| crystal | space group | case | functional | remark | result |
|---|---|---|---|---|---|
| diamond-cubic Ge | Fd$\bar{3}$m, cubic | substitutional Pd atom, spin state with total moment 0 μB for defect charge 0 and 1 μB for defect charge -1 | HISS | the spin is unsure; such values missed their lab check | relaxation energy (charge 0, from the geometry of charge -1) 0.17 eV; Huang Rhys factor (charge 0, from the geometry of charge -1) 17; effective phonon energy (charge 0, along the 0/-1 configuration coordinate) 10 meV; relaxation energy (charge -1, from the geometry of charge 0) 0.14 eV; Huang Rhys factor (charge -1, from the geometry of charge 0) 18; effective phonon energy (charge -1, along the 0/-1 configuration coordinate) 8 meV |
| α-quartz SiO2 | P3221 | Zr on Si's site next to Zr on Si's site, net spin 0 μB at charge 0 and 1 μB at charge -1, in a metastable form at charge 0 | HISS | the same atoms are lower as another defect; the pair isn't bound at some charges; such values missed their lab check | relaxation energy (charge 0, from the geometry of charge -1) 1.98 eV; Huang Rhys factor (charge 0, from the geometry of charge -1) 74; effective phonon energy (charge 0, along the 0/-1 configuration coordinate) 23 meV; relaxation energy (charge -1, from the geometry of charge 0) 1.88 eV; Huang Rhys factor (charge -1, from the geometry of charge 0) 54; effective phonon energy (charge -1, along the 0/-1 configuration coordinate) 30 meV |
| 2H-AlN | - | Pt incorporated on the Al sublattice, spin state with total moment 1 μB for defect charge +2 and 2 μB for defect charge +1 | HISS | such values missed their lab check | relaxation energy (charge +2, from the geometry of charge +1) 0.68 eV; Huang Rhys factor (charge +2, from the geometry of charge +1) 12; effective phonon energy (charge +2, along the +2/+1 configuration coordinate) 46 meV; relaxation energy (charge +1, from the geometry of charge +2) 0.75 eV; Huang Rhys factor (charge +1, from the geometry of charge +2) 13; effective phonon energy (charge +1, along the +2/+1 configuration coordinate) 48 meV |
| ordered Hf$_{0.5}$Zr$_{0.5}$O$_{2}$ | Pc, monoclinic | F incorporated on the O sublattice adjacent to a H interstitial, O site, CN = 1 Hf + 2 Zr, ⟨d⟩ = 2.11 Å, M = 0 μB (q = 0) and 1 μB (q = -1) | HSE | one charge is never the lowest (negative U); from an extrapolated curve; such values missed their lab check | relaxation energy (charge -1, from the geometry of charge 0) 0.87 eV; Huang Rhys factor (charge -1, from the geometry of charge 0) 27 |
| β-Si$_{3}$N$_{4}$ | - | P incorporated on the Si sublattice adjacent to P incorporated on the Si sublattice, μ$_{tot}$(q = +1) = 1 μB, μ$_{tot}$(q = 0) = 0 μB, q = 0 in a metastable atomic configuration | DD-r²SCAN | one charge is never the lowest (negative U); such values missed their lab check | relaxation energy (charge +1, from the geometry of charge 0) 1.51 eV; Huang Rhys factor (charge +1, from the geometry of charge 0) 31; effective phonon energy (charge +1, along the +1/0 configuration coordinate) 44 meV; relaxation energy (charge 0, from the geometry of charge +1) 1.47 eV; Huang Rhys factor (charge 0, from the geometry of charge +1) 31; effective phonon energy (charge 0, along the +1/0 configuration coordinate) 43 meV |
| alpha-Al$_{2}$O$_{3}$ | R$\bar{3}$c, rhombohedral | F incorporated on the O sublattice adjacent to an O vacancy defect, spin state with total moment 1 μB for defect charge +2 and 0 μB for defect charge +1 | r²SCAN | the pair isn't bound at some charges; such values missed their lab check | relaxation energy (charge +2, from the geometry of charge +1) 1.64 eV; Huang Rhys factor (charge +2, from the geometry of charge +1) 27; effective phonon energy (charge +2, along the +2/+1 configuration coordinate) 54 meV; relaxation energy (charge +1, from the geometry of charge +2) 1.59 eV; Huang Rhys factor (charge +1, from the geometry of charge +2) 26; effective phonon energy (charge +1, along the +2/+1 configuration coordinate) 53 meV |
| rutile GeO$_{2}$ | - | vanadium incorporated on the Ge sublattice, spin state with total moment 1 μB for defect charge 0 and 2 μB for defect charge -1 | r²SCAN | such values missed their lab check | relaxation energy (charge 0, from the geometry of charge -1) 0.79 eV; Huang Rhys factor (charge 0, from the geometry of charge -1) 9.7; effective phonon energy (charge 0, along the 0/-1 configuration coordinate) 77 meV; relaxation energy (charge -1, from the geometry of charge 0) 0.79 eV; Huang Rhys factor (charge -1, from the geometry of charge 0) 9.6; effective phonon energy (charge -1, along the 0/-1 configuration coordinate) 76 meV |
| diamond cubic Si | Fd-3m | Ge on Si's site next to N on Si's site, net spin 0 μB at charge +1 and 1 μB at charge 0 | HSE | such values missed their lab check | relaxation energy (charge +1, from the geometry of charge 0) 0.26 eV; Huang Rhys factor (charge +1, from the geometry of charge 0) 15; effective phonon energy (charge +1, along the +1/0 configuration coordinate) 18 meV; relaxation energy (charge 0, from the geometry of charge +1) 0.42 eV; Huang Rhys factor (charge 0, from the geometry of charge +1) 23; effective phonon energy (charge 0, along the +1/0 configuration coordinate) 18 meV |
| 4H-SiC | P63mc | Cl on C's site next to interstitial H, on the quasi-cubic site of C, net spin 0 μB at charge +2 and 1 μB at charge +1 | DD-r²SCAN | such values missed their lab check | relaxation energy (charge +2, from the geometry of charge +1) 0.76 eV; Huang Rhys factor (charge +2, from the geometry of charge +1) 15; effective phonon energy (charge +2, along the +2/+1 configuration coordinate) 49 meV; relaxation energy (charge +1, from the geometry of charge +2) 0.48 eV; Huang Rhys factor (charge +1, from the geometry of charge +2) 9.8; effective phonon energy (charge +1, along the +2/+1 configuration coordinate) 44 meV |
| wurtzite GaN | - | Fe incorporated on the Ga sublattice adjacent to a F interstitial, spin state with total moment 4 μB for defect charge 0 and 5 μB for defect charge -1 | HSE | the same atoms are lower as another defect; such values missed their lab check | relaxation energy (charge 0, from the geometry of charge -1) 0.58 eV; Huang Rhys factor (charge 0, from the geometry of charge -1) 10; effective phonon energy (charge 0, along the 0/-1 configuration coordinate) 52 meV; relaxation energy (charge -1, from the geometry of charge 0) 0.69 eV; Huang Rhys factor (charge -1, from the geometry of charge 0) 12; effective phonon energy (charge -1, along the 0/-1 configuration coordinate) 52 meV |
| cubic diamond (C) | - | substitutional Cl atom, spin state with total moment 3 μB for defect charge 0 and 2 μB for defect charge -1 | DD-r²SCAN | the spin is unsure; such values missed their lab check | relaxation energy (charge 0, from the geometry of charge -1) 0.44 eV; Huang Rhys factor (charge 0, from the geometry of charge -1) 8.0; effective phonon energy (charge 0, along the 0/-1 configuration coordinate) 56 meV; relaxation energy (charge -1, from the geometry of charge 0) 0.46 eV; Huang Rhys factor (charge -1, from the geometry of charge 0) 7.4; effective phonon energy (charge -1, along the 0/-1 configuration coordinate) 62 meV |
| Si$_{2}$N$_{2}$O | Cmc2$_{1}$, orthorhombic | O antisite on the N site, spin state with total moment 1 μB for defect charge -2 and 0 μB for defect charge -3 | HISS | one charge is never the lowest (negative U); such values missed their lab check | relaxation energy (charge -2, from the geometry of charge -3) 1.92 eV; relaxation energy (charge -3, from the geometry of charge -2) 1.39 eV |
| baddeleyite (ZrO$_{2}$) | - | C incorporated on the O sublattice, at the O site with 3 Zr neighbors (average distance 2.09 Å), spin moment 1 μB in the +3 charge state and 2 μB in the +2 charge state | HSE | it has rearranged away from the named sites; one charge is never the lowest (negative U); the spin is unsure; such values missed their lab check | relaxation energy (charge +3, from the geometry of charge +2) 2.07 eV |
| wurtzite BeO | - | F incorporated on the O sublattice, spin state with total moment 1 μB for defect charge 0 and 0 μB for defect charge -1 | DD-r²SCAN | one charge is never the lowest (negative U); such values missed their lab check | relaxation energy (charge 0, from the geometry of charge -1) 2.57 eV; Huang Rhys factor (charge 0, from the geometry of charge -1) 44; effective phonon energy (charge 0, along the 0/-1 configuration coordinate) 53 meV; relaxation energy (charge -1, from the geometry of charge 0) 2.35 eV; Huang Rhys factor (charge -1, from the geometry of charge 0) 35; effective phonon energy (charge -1, along the 0/-1 configuration coordinate) 61 meV |
| rutile (TiO$_{2}$) | - | Tc incorporated on the Ti sublattice, spin state with total moment 2 μB for defect charge -1 and 3 μB for defect charge -2 | HISS | a lower electronic state was found; depends on the cell's size; such values missed their lab check | relaxation energy (charge -1, from the geometry of charge -2) 1.10 eV; Huang Rhys factor (charge -1, from the geometry of charge -2) 16; effective phonon energy (charge -1, along the -1/-2 configuration coordinate) 65 meV; effective phonon energy (charge -2, along the -1/-2 configuration coordinate) 61 meV |
| wurtzite ZnO | P63mc | Sb on Zn's site, net spin 0 μB at charge +3 and 1 μB at charge +2, in a metastable form at charge +2 | r²SCAN | one charge is never the lowest (negative U); from an extrapolated curve; such values missed their lab check | relaxation energy (charge +2, from the geometry of charge +3) 0.51 eV; Huang Rhys factor (charge +2, from the geometry of charge +3) 13 |
| zincblende Ge$_{0.5}$Si$_{0.5}$ | F$\bar{4}$3m, cubic | Pd incorporated on the Si sublattice | r²SCAN with HSE06 band edges | unreliable, as a larger cell changes the relaxation energy greatly | relaxation energy (hole capture at charge -1) 0.16 eV |
| InGaZnO4 | P2/m | N on O's site next to Zn on Ga's site, with its cations ordered, on the O site with 2 Ga + 2 Zn neighbours at a mean 2.03 Å, net spin 1 μB at charge -1 and 0 μB at charge -2 | DD-r²SCAN | the pair isn't bound at some charges; such values missed their lab check | relaxation energy (charge -1, from the geometry of charge -2) 1.24 eV; Huang Rhys factor (charge -1, from the geometry of charge -2) 54; effective phonon energy (charge -1, along the -1/-2 configuration coordinate) 19 meV; relaxation energy (charge -2, from the geometry of charge -1) 1.33 eV; Huang Rhys factor (charge -2, from the geometry of charge -1) 52; effective phonon energy (charge -2, along the -1/-2 configuration coordinate) 22 meV |
| β-Ga$_{2}$O$_{3}$ | C2/m, monoclinic | Ir incorporated on the Ga sublattice, at the Ga site with 6 O neighbors (average distance 2.00 Å), spin moment 1 μB in the +1 charge state and 0 μB in the 0 charge state | DD-r²SCAN | such values missed their lab check | relaxation energy (charge +1, from the geometry of charge 0) 0.82 eV; Huang Rhys factor (charge +1, from the geometry of charge 0) 14; effective phonon energy (charge +1, along the +1/0 configuration coordinate) 53 meV; relaxation energy (charge 0, from the geometry of charge +1) 0.84 eV; Huang Rhys factor (charge 0, from the geometry of charge +1) 14; effective phonon energy (charge 0, along the +1/0 configuration coordinate) 52 meV |
| CaF2 | Fm-3m | vacancy of Ca, net spin 0 μB at charge 0 and 1 μB at charge -1 | HSE | a lower electronic state was found; such values missed their lab check | relaxation energy (charge 0, from the geometry of charge -1) 2.78 eV; relaxation energy (charge -1, from the geometry of charge 0) 5.38 eV |
| ordered InAs$_{0.25}$P$_{0.75}$ | P$\bar{4}$3m, cubic | Ni interstitial, alloy with ordered site occupancies | DD-RSH-CAM | a lower state may be missing; unreliable, as a larger cell changes the relaxation energy greatly; this method missed its lab check on levels | relaxation energy (hole capture at charge +1) 0.22 eV; mean phonon energy (hole capture at charge +1) 25 meV |